Computed values

crystal, space group, system, method, remark, result
Cu3Pd, Pm-3m, "antiphase boundary on (001), with a shift of 1/2[110]", RPBE on r2SCAN geometries, the same calculation in r2SCAN missed its lab check, fault energy per unit area -34.7 mJ/m²
3C-silicon carbide, F-43m, "La_{C} defect, charge +3, La relaxed off the site, no free-carrier scattering, 1e20 defects/cm³", r2SCAN + T-matrix and Boltzmann transport, this method missed its lab check on dopants that give free carriers; the defect's scattering is probably a little low, average phonon-defect scattering rate at 2 THz 4.5 ns⁻¹; average phonon-defect scattering rate at 3 THz 680 ns⁻¹; average phonon-defect scattering rate at 4 THz 330 ns⁻¹; average phonon-defect scattering rate at 6 THz 110 ns⁻¹; average phonon-defect scattering rate at 8 THz 210 ns⁻¹; average phonon-defect scattering rate at 12 THz 210 ns⁻¹
"H-terminated Si(100)-(2×1), one H per surface dimer atom", -, "reaction [C4H9O3P]H* + HfCl4 → [C4H9O3P]HfCl3* + HCl at a full inhibitor layer of butylphosphonic acid (bound by BuPO3H2 + H* → PC4H10O3* + H2; 5.1 per nm²), 1.18 nm² cell", optB88-vdW//r2SCAN+rVV10, not checked against measurements; a chelated product may be lower, "overall reaction energy, separated reactants to separated products 1.92 eV"
gas-phase dissociation ZnMeF⁻ → ZnMe + F⁻, -, -, ωB97M-V//ωB97X-D3(BJ), not checked against measurements; the ion is at best metastable; a dipole-bound anion wouldn't show in this basis, dissociation energy at 0 K 2.13 eV
gaseous NiCl2(NMe3), -, name: dichloro(trimethylamine)nickel, ωB97M-V//ωB97X-D3(BJ), spin-contaminated, energy of the optimised cation (weakly bound fragments) relative to the cation at the neutral geometry -0.89 eV
uncovered (0001) face of ruthenium, -, "surface Ru atom (bonded to H and 9 Ru, and to Cl of the adsorbate; 0.1 Å above the adsorbate-free surface's top heavy atom) beside the adsorbed product of the step SiH2Cl* → SiH2* + Cl* (earlier: SiH2Cl2 dissociates at its bond to Cl), coverage 0.99 per nm²", r2SCAN ΔSCF on r2SCAN+rVV10 geometries, "its lab check passed, but had no case like this; two H had left the Si atom beforehand, which the equation doesn't show; the product may have lower forms", "Ru 3d5/2 BE (vs. EF, one-point calibration to experiment) 279.80 eV; XPS chemical shift of Ru 3d5/2 from the substrate component -0.20 eV; initial-state part of BE(Ru 3d5/2) − BE(substrate Ru 3d5/2) -0.14 eV; core-hole screening contribution to the Ru 3d5/2 BE shift relative to the substrate signal -0.06 eV"
isolated slab with 2 metal-atom layers built from bulk ferroelectric Pca21 HfO2 in the (111) orientation, -, "polar axis c, with 1 × (F⁻ added on the positive face and O replaced by F on the negative face) per 45 Å² cell", r2SCAN+rVV10, not checked against measurements, average cation Bader charge in cation layer 1 (counted from the positive polar surface) 2.65 e; average cation Bader charge in cation layer 2 (counted from the positive polar surface) 2.65 e
B-Ta2O5, C2/c, "Cl on O's site, on the 4e site with 2 Ta neighbours at a mean 1.91 Å", HSE06, a further charge may be stable; this method missed its lab check, upper limit of the stable charge-state range 1 e; q_min (lowest stable charge state) 0.00 e
amorphous indium gallium zinc oxide with an atomic ratio of In:Ga:Zn = 1:1:2, -, "In atom (neighbours O at 2.06, 2.10, 2.12, 2.27, 2.32 and 2.58 Å; nearest metal Zn at 2.97 Å; 3.65 Å from the defect) at interstitial H (charge 0; as H on metal; nearest metals Zn at 1.8 Å, Zn at 1.8 Å, Ga at 2.5 Å, Zn at 2.9 Å and Zn at 3.0 Å)", HSE06 on r2SCAN geometries, a learned potential made the glass; the structure isn't a minimum in HSE06; this method's Ga and In couplings were 30 to 70% too small in two measured radicals; the isotropic part lacks core polarization; this form is never the stable one in HSE06, isotropic ¹¹⁵In HFCC -13.7 MHz; A_min(¹¹⁵In) (hyperfine principal value of smallest magnitude) -13.2 MHz; principal ¹¹⁵In hyperfine coupling constant of intermediate magnitude -13.7 MHz; ¹¹⁵In hyperfine coupling tensor principal component (largest in magnitude) -14.1 MHz
gas-phase dissociative electron attachment e⁻ + InMe(SiH3) → InMe⁻ + SiH3, -, -, CCSD(T)//ωB97X-D3(BJ), not checked against measurements, thermochemical threshold Eth(0 K) 0.86 eV
C15 YPt2, -, r2SCAN structure, PBEsol, -, vF (Fermi-surface average) 4.70 ×10⁵ m/s
am-InGaZnO4, -, "Ga atom (bonded to 4 O; 3.31 Å from the defect) at interstitial H (charge +1; as a hydroxyl; nearest metals In at 2.6 Å, In at 2.6 Å, In at 2.8 Å, Ga at 3.3 Å and In at 3.3 Å)", r²SCAN, such values missed their lab check; a learned potential made the glass, ⁷¹Ga C_Q -11.9 MHz; ηQ 0.66